Simulation summary

- Pb$_{2}$LaO$_{3}$I (Pmma): r²SCAN+rVV10 ΔH$_{f}$ -2.06 eV atom⁻¹
- CuI doped to 10^16.5 cm⁻³ with lithium and grown at 200 °C with the anion chemical potential a fraction 0.7 of the way from the anion-poor to the anion-rich limit: HSE (33% exact exchange) with PBEsol spin-orbit shift acceptor transition level relative to the VBM 0.150 eV
- TlMgP3O9 (P-6c2): r2SCAN ion-clamped dielectric constant (r²SCAN) 2.70
- Ba2SrBr6 (Immm): HSE06 computed band-gap energy 5.62 eV
- AlSb with 30% GaSb, doped with 10^19.9 cm⁻³ Zn, grown at 575 °C with anion share 0 and 10^−3 bar of hydrogen, annealed at 350 °C: VASP (PBEsol with hybrid band edges) base-10 logarithm of the hole concentration per cm³ 19.81, acceptor transition level relative to the VBM 0.0267 eV, log10 of the compensating charge concentration in cm⁻³ 18.7, supersaturation Δμ 0.210 eV
- SrAc$_{3}$ (Pm-3m): PBE net magnetization 0.00 Bohr magnetons per atom
- Mg$_{3}$GaP$_{3}$ (P2$_{1}$/c): HSE06 computed band-gap energy 2.44 eV
- Sc$_{2}$O$_{3}$(01-12) surface (R-3c): HSE06, with the vacuum from r²SCAN ionization energy (HSE06) 6.65 eV, electron affinity χ calculated with HSE06 0.62 eV
- Rh/Ir/Ru(0001) at +1.1% strain: our DFT code (PBE) d-band centre (ε$_{d}$) -1.91 eV, lowest exchange energy E$_{ex}$ with the second layer 0.11 eV, overpotential for O₂ reduction 1.43 V, overpotential for the hydrogen evolution reaction 0.42 V, dissolution potential U$_{diss}$ 0.72 V
- LaAc2O3Br3 (C2/m): r2SCAN mass per unit volume 7.07 g/cm³, cohesive energy (E$_{coh}$) 5.91 eV atom⁻¹
- Nd$_{2}$Ni$_{3}$IrP$_{4}$(001) surface (P-4m2): r2SCAN r²SCAN adsorption energy E$_{ads}$ of molecularly adsorbed CH$_{4}$ -0.10 eV
- 3C-SiC(111) C face with a mixed CN/P (2:1) termination: VASP (PBE) grafting energy E$_{graft}$ 0.398 eV per site, ionisation potential 10.0 eV, χ 8.67 eV
- S in Al39Ga4In5N48: our DFT code (r²SCAN, Freysoldt) ε(+/−) depth -0.297 eV, optical ionization energy 0.626 eV
- K$_{2}$BaO$_{2}$(0001) surface (R-3m): r²SCAN+rVV10 γ$_{surf}$ 0.08 J m⁻²
- CaAl$_{2}$ThO$_{6}$ (P2$_{1}$/m): r2SCAN volume 10.5 Å³/atom
- CaRu$_{6}$SiP$_{3}$ (P-6m2): r2SCAN ΔH$_{f}$ -0.69 eV atom⁻¹